Computed values

WMoO6 [P4/nmm, no. 129], P4/nmm ordered phase, 33% dissimilar pairs | DFT-PBEsol | formation energy -2.08 eV per atom
Na4LiF5 [R-3m, no. 166], ε_[0001] = -0.5%, uniaxial | DFT-PBEsol | volume 11.6 Å³ per atom